Computed values

r²SCAN gives B on Si's site with added H near the interface of pseudomorphic Si0.75Ge0.25 on Si(001) (3.4 Å into the Si0.75Ge0.25 from interface 1) (remark: one site in one model; not checked against measurements) a binding energy (positive if bound) relative to interstitial H 8.3 Å into the Si0.75Ge0.25 (Fermi level at the VBM of Si0.75Ge0.25) of 0.83 eV, a binding energy (positive if bound) relative to interstitial H 8.3 Å into the Si0.75Ge0.25 (Fermi level at mid-gap of Si0.75Ge0.25) of 0.77 eV and a binding energy (positive if bound) relative to interstitial H 8.3 Å into the Si0.75Ge0.25 (Fermi level at the CBM of Si0.75Ge0.25) of 0.20 eV.

rev-vdW-DF2 gives an ordered monolayer of the phosphonic acid C6H7O3P (R-PO(OH)2 → RPO3H* + H*, R = phenyl, H* on a surface anion) on pristine RuO2(110) (remark: not checked against measurements; r2SCAN+rVV10's magnetism here may be an artefact; a small difference, which magnifies errors; at one density or more, not every molecule is bonded to the surface; at one density or more, protons moved, so the layer isn't quite the equation's product; at one density or more, without spin, though the layer may be magnetic) a reaction energy per added molecule (on going from 3.40 to 5.10 per nm², negative if favourable) of -0.9 eV.

HSE06-D3(BJ)//r2SCAN+rVV10 gives the etch step (*Cl)2(*O)2(*OH)InCl → the surface without it + InCl3(g) (InCl3 leaving; once the site has reacted with 3 HCl) on adsorbate-free bixbyite In2O3(111) (1.78 nm² cell) (remark: not checked against measurements; a higher saddle may lie on the way; it's only for a move to another site; other bonds change too; the saddle covers only part of the step; the saddle may be that of another motion) an activation barrier (from an intermediate) of 1.13 eV, a reverse barrier (from the adsorbed products) of 0.98 eV and an overall barrier (largest rise from any state to a later one, desorption included) of 3.03 eV.

rev-vdW-DF2//r2SCAN+rVV10 gives the reaction Al* + NMe3(g) → Al(NMe3)* at a top Al atom (originally bonded to 3 F and 3 O) on fluorinated α-Al2O3(0001) with 10.2 F/nm² (in a rebuilt form of the surface, 1.37 nm² cell) (remark: not checked against measurements; a state may be metastable; the surface has many rebuilt forms, and lower ones may exist) a reaction energy of the ligand's uptake of -1.62 eV.

r2SCAN+rVV10 predicts that the band of the antisymmetric Hf-O stretch of O bonded to three Hf (mixed with the antisymmetric Hf-O stretch of O bonded to two Hf; skeletal bend at Hf bonded to seven O; one mode per cell) at the reacting site after the step HfCl3* → HfCl2* + Cl* (earlier: HfCl4 dissociates at its bond to Cl) on adsorbate-free monoclinic HfO2(-111) (1.3 nm² cell) (remark: the product may have lower forms) has a mean length of the stretching bonds of 2.047 Å and a Cartesian force constant between the bond's two atoms (along the bond) of 8.4 eV/Å².

PBEsol on HSE06 geometries predicts that a S dopant on an O site next to a Li dopant on a Zn site in wurtzite ZnO (P63mc, no. 186) (charge 0, spin 1/2, about Cs symmetry, nucleus: S with 3 Zn at 2.28 to 2.30 Å and 1 Li at 2.43 Å, part of the defect and with the most spin) (remark: this charge is never the stable one; the isotropic part lacks core polarization) has an isotropic ³³S hyperfine coupling a of 11.8 MHz and an axial ³³S hyperfine coupling b (A∥ = a + 2b) of 31.3 MHz.

HSE predicts that a H interstitial next to a native C interstitial in 4H-SiC (P63mc, no. 186) (net spin 1 μB at charge 0 and 0 μB at charge -1, in a metastable form at charge -1) (remark: such values missed their lab check) has a relaxation energy (charge 0, from the geometry of charge -1) of 0.35 eV, a Huang Rhys factor (charge 0, from the geometry of charge -1) of 4.1, an effective phonon energy (charge 0, along the 0/-1 configuration coordinate) of 77 meV, a relaxation energy (charge -1, from the geometry of charge 0) of 0.33 eV, a Huang Rhys factor (charge -1, from the geometry of charge 0) of 3.9 and an effective phonon energy (charge -1, along the 0/-1 configuration coordinate) of 76 meV.

DD-RSH-CAM gives Cu on Al's site in luzonite Ga3AlAs4 (P-43m) (an ordered alloy) a distance from the Cu atom to its nearest neighbour, As (charge 0) of 2.44 Å, a displacement of the Cu atom from the lattice site (charge 0) of 0.00 Å, a distance from the Cu atom to its nearest neighbour, As (charge -1) of 2.43 Å, a displacement of the Cu atom from the lattice site (charge -1) of 0.01 Å, a distance from the Cu atom to its nearest neighbour, As (charge -2) of 2.38 Å and a displacement of the Cu atom from the lattice site (charge -2) of 0.00 Å.

HSE06 ΔSCF predicts that a C atom (bonded to 3 Si at 1.77 to 1.78 Å; 2.1 Å from the defect's centre; 6.7 Å into the 4H-SiC from the other interface) at a Si vacancy (charge -3; spin moment 1 μB; 6.8 Å into the 4H-SiC from the interface) in a stack of heterostructure of SiO2 on 4H-SiC with (11-20) substrate orientation (remark: atoms' shifts narrowly missed their lab check; one small model of the interface; the mean of any spin-split line) has a core-level C 1s binding-energy shift (relative to the mean line inside the 4H-SiC without the defect) of -3.15 eV.

HSE06 on r2SCAN geometries predicts that an O atom (bonded to 2 In and 1 Zn; 2.44 Å from the defect) at an O vacancy holding one H (charge -1; as H on metal; the missing O was bonded to 3 In and 1 Ga; nearest metals In at 2.2 Å, In at 2.6 Å, Ga at 2.7 Å, In at 2.8 Å and In at 3.3 Å) in amorphous oxide with a metal composition of In:Ga:Zn = 5:1:6 (remark: such values missed their lab check; a learned potential made the glass; it may ionize in a larger cell; metals trap two of the electrons, and in HSE06 such forms are almost never as stable as charge +1) has a quadrupole coupling C_Q of ¹⁷O of 2.69 MHz.

HSE gives cerium-substituted tetragonal ZrO2 (P42/nmc) with a cation doping level of 12.5% and sequential dopant filling of adjacent cation layers parallel to (100) of the ferroelectric phase (stress-free, Zr28Ce4O64 cell) (remark: not checked against measurements) a shortest edge of the pseudocubic cell of 5.114 Å, a middle edge of the pseudocubic cell of 5.115 Å and a longest edge of the pseudocubic cell of 5.239 Å.

harmonic transition-state theory on RPBE//rev-vdW-DF2 gives the reaction H2O* + O* → 2 OH* on Ru/Si-terminated CsCl-type RuSi(110) precovered with 14.4 Si per nm² (0.97 nm² cell) (remark: the surface itself rearranges; an adsorbed state may be short-lived) a log10 of the backward rate constant in s⁻¹ (300 °C, per site at unit coverages) of 1.7.

r2SCAN+rVV10 gives La-doped polar orthorhombic HfO2 (Pca2₁) with La on 6.25% of cation sites and charge-compensating vacancies on 1.56% of O sites ((001) film at +3% biaxial strain, one quasi-random Hf30La2O63 cell, uniform polarization reversal with oxygen crossing the cation planes, through Pbcm) a mean travel of the anions relative to the cations of 0.779 Å and an effective charge of an anion over its travel of -2.11 e.

rev-vdW-DF2 predicts that H2 adsorbed on Mo(321) precovered with 2.4 acac per nm² (1.67 nm² cell, acac: acetylacetonate) (remark: it may split as it lands) has a shortest bond from adsorbate H to surface Mo of 1.91 Å and a H-H bond length within the adsorbate of 0.87 Å.

r²SCAN predicts that an extra Ni atom in amorphous SiOₓ with x = 1.5 (charge -1, mean over cells' lowest sites) (remark: this method missed its lab check; the glass is a bond-switching model) has a distance from Ni to its nearest atom of 2.08 Å.

PBEsol (partly with r2SCAN force constants) + T-matrix gives a W dopant on a Si site in zinc-blende Ge0.5Si0.5 (ordered model, neutral, 2 unpaired electrons) (remark: not checked against measurements; leaves out scattering by the defect's spin or reorientation; from a small supercell, whose images affect the defect strongly; the real, disordered material conducts heat much less well) a lowest resonant phonon-scattering frequency (sharp or broad, from the scattering phase shifts) of 1.7 THz.

HSE06 at r2SCAN's lattice predicts that Ge on Zr's site next to Si on Zr's site in monoclinic ZrO2 (P21/c) (charge +1, C1 symmetry, local vibrational mode: the highest of 3, mainly a stretch of O-Si) (remark: its lab check passed, but had no case like this) has a harmonic wavenumber of 953 cm-1.

PBEsol on HSE06 geometries gives a C dopant on an O site next to an Al dopant on a Hf site in ordered Hf0.5Zr0.5O2 (Pc, no. 7) (polar orthorhombic phase, Hf and Zr in alternate (001) planes, charge 0, spin 1/2, on the O site with 2 Hf and 1 Zr at a mean 2.11 Å, about C1 symmetry, nucleus: O with 1 Hf at 2.03 Å and 2 Zr at 2.04 to 2.13 Å, 3.06 Å from the atom with the most spin) an isotropic ¹⁷O hyperfine coupling a of -9.87 MHz, an axial ¹⁷O hyperfine coupling b (A∥ = a + 2b) of -2.06 MHz, a quadrupole coupling eQVzz/h of ¹⁷O of -0.79 MHz and a net spin on the atom (in its Voronoi cell) of 0.018 electrons.

RPBE//rev-vdW-DF2 gives Ir–Cl bond scission in IrCl* to give Ir* and Cl* on N-modified Ir(111) (3.9 N adatoms per nm²) (1.03 nm² cell) an activation barrier from the adsorbed reactant of 1.65 eV, a reverse activation barrier from the separately adsorbed products of 0.38 eV and an energy of the transition state less that on the clean surface, both relative to the gas of 0.79 eV.

a mean-field microkinetic model on rev-vdW-DF2 (worse than guessing on published processes) predicts that thermal ALD of HfSi on Si-terminated HfSi(210) (axes b < c < a) from Hf(N(CH3)2)4, then SiH2Cl2 (doses: 10 Pa for 2 s then 100 Pa for 10 s, with 5 s purges) (remark: this model missed its lab check; growth from the precursor alone may be false; the model has no sink for the precursor's carbon, so any that stays limits growth; saturation is unsure, as dense layers rebuild the surface; no growth of HfSi, with solid C favoured; that may be false, as this functional puts deposition too far uphill) has a net Hf growth per cycle (100 °C) of 0.00 atoms/nm², a net Si growth per cycle (100 °C) of 0.00 atoms/nm², a net Hf growth per cycle (200 °C) of 0.013 atoms/nm², a net Si growth per cycle (200 °C) of 0.026 atoms/nm², a net Hf growth per cycle (400 °C) of 0.00 atoms/nm² and a net Si growth per cycle (400 °C) of 0.00 atoms/nm².

RPBE gives SiO2 (P42/mnm, no. 136) (rutile-type structure, in tension along [110], other stresses relaxed) (remark: not checked against measurements; in r2SCAN an instability sets in before the peak) an engineering tensile strain at the peak stress of 12.5 %.

r2SCAN+rVV10 gives a C atom (bonded to O and 2 C, and to Cu of the surface; C-O 1.44 Å, C-C 1.47 to 1.51 Å, C-surface Cu 2.00 Å) of intact adsorbed hexafluoroacetylacetone (enol) on pristine Cu(100) (coverage 0.99 per nm²) a height above the adsorbate-free surface's top heavy atom of 1.9 Å.

r²SCAN predicts that a Ni dopant on a Mo site in MoP (P-6m2, no. 187) (rich limits set by the pure elements or spontaneous vacancies, ignoring other compounds) (remark: not checked against measurements) has a solution energy (Mo-rich, Ni from bulk Ni) of 1.67 eV and a solution energy (P-rich, Ni from bulk Ni) of 0.25 eV.

ωB97M-V/SMD//B3LYP-D4 with 12 explicit outer waters and a learned potential's vibrations gives the aqueous conversion of [Sr(C5H7O2)(OH)(H2O)5] (square antiprismatic, singlet, ligand bound by 2 carbonyl O) to [Sr(C5H7O2)(OH)(H2O)5] (capped trigonal prismatic, singlet, ligand bound by 1 carbonyl O) (ligand, in any protonation state: acetylacetonate) (remark: not checked against measurements; unsure by about 10 kJ/mol) a standard Gibbs energy change at 25 °C of 8.0 kJ/mol.